Simulation summary

At the HSE06 + SOC level, n-type carriers in β-BaP₂O₆ shows a thermopower S with 1e+18 carriers/cm³ at 900 K of -542 μV/K, a thermopower S with 1e+19 carriers/cm³ at 900 K of -346 μV/K and a thermopower S with 1e+20 carriers/cm³ at 900 K of -162 μV/K.

At the DFT-r2SCAN level, FeB-type ZrGe shows an rms vibrational amplitude of zirconium along a single axis at T = 0 K of 0.035 Å and an rms vibrational amplitude of germanium along a single axis at T = 0 K of 0.038 Å.